HSE run on Ti2InN (space group R-3m) finished: atomic volume = 14.1 Å³/atom
TM run on AgInSn2 (space group P4/mmm) finished: E_f = -0.05 eV atom⁻¹